When NaSnF2I in P21/m is calculated with PET-MAD-S 1.6 (machine-learned potential) (remark: without LO-TO splitting), the top optical phonon is 392 cm-1.

When Cd3 Ge1 O1 in Pm-3m is calculated with PBEsol, the lowest optical phonon at the zone centre (negative if imaginary) is -81.19 cm⁻¹.

We ran SG4 on Bi2 In5 P2 Sb1 in C2 (-1.5% biaxial strain in the (001) plane) and found that its energy relative to the unstrained cell is 3.336 meV/atom and its mean in-plane stress, positive in tension is -1.140 GPa.

When NbCo8 in I4/mmm is calculated with BEEF-vdW, the density of states within about 0.2 eV of the Fermi level is 1.137 states/eV per atom, the spin polarisation near the Fermi level is -66.58 % and the largest spin moment on one atom is 1.395 μB.

When Al4 Ga1 Pt1 in P4/mmm is calculated with LDA, the density of states within about 0.2 eV of the Fermi level is 0.261 states/eV per atom.

We ran PBEsol on CrPd5P in P4/mmm and found that its net moment is 0.5 μB/atom.

We ran PBEsol on Cs3NbO4 in Imm2 and found that its energy of formation is -2.2 eV/atom.

When Br1 Cl3 Ga1 Na1 in P1 is calculated with MACE-MPA-0 (machine-learned potential), the volume is 34 Å³/atom.

We ran PET-OMAD-S (machine-learned potential) on As1 P3 S4 Sc8 in R-3m (remark: without LO-TO splitting) and found that its top optical phonon is 360 cm-1.

When Ge1 N1 O2 Sc1 in I2_12_12_1 is calculated with r2SCAN, the volume is 10 Å³/atom.

When wurtzite CuH is calculated with PBEsol, the calculated band gap is 0.6 eV.

When VO2(R) (spins up-down-up-down) is calculated with PBEsol, the net moment is 0.0 μB/atom.

We ran HSE06+D3(BJ) on S8 Ta1 Ti1 Zr2 in P-3m1 (on the lattice of Zr2TiVS8) and found that its calculated band gap is 0.0 eV.

When Au1 C2 Ge1 W4 in P-6m2 is calculated with HSE06 (remark: without LO-TO splitting), the top optical phonon is 659 cm-1.

We ran PBEsol on CrPb4S2Te3 in I4mm and found that its density is 7.699 g/cm³, its mean distance to the nearest neighbour is 2.838 Å, its lattice constant a is 4.309 Å, its lattice constant c is 30.85 Å and its mean distance from the Cr site to its 6 nearest neighbours is 2.907 Å.

When orthorhombic PbO (at 0.5 GPa) is calculated with HSEsol, the calculated band gap is 2.9 eV. Measurements on PbO (massicot, Pbcm) at ambient pressure find a band gap of 2.8 eV.

When As2 Cr1 in Pnnm is calculated with PET-OMat-S (machine-learned potential) (remark: not the ground state), the energy of formation is -0.1 eV/atom.

When WRh2 in I4/mmm is calculated with HSE12s, the bulk modulus is 302 GPa.

When C5H9NO3S in P1 is calculated with HSE06+D3(BJ), the lowest optical phonon at the zone centre (negative if imaginary) is 67.81 cm⁻¹.

When Mo3 Ta4 in I4/mmm is calculated with r2SCAN, the volume is 17 Å³/atom.

We ran GLLB-SC on Ba3 Bi1 Na3 Sb2 in P-62m and found that its mean electron mass is 0.25 m_e.

When Cd1 Cl6 Os1 in R-3 is calculated with SevenNet-0 (machine-learned potential), the volume is 24 Å³/atom.

We ran HISS on Mg1 N5 Ti4 in Immm and found that its density of states within about 0.2 eV of the Fermi level is 0.225 states/eV per atom.

We ran HSE06+D3 on C2H3P in Cmc21 and found that its calculated smallest direct gap is 4.676 eV.